Within DFT (PBEsol), O diffusion along the Cu(111)/Ru(0001) coincidence interface (13:12 coincidence cell, rotation angle 16.1°, Ru strained by -2.7% and -2.7%) (remark: the same calculation in r2SCAN missed its lab check; an idealized interface) is found to have an energy of the interstitial O above the most stable state of O there of 0.00 eV.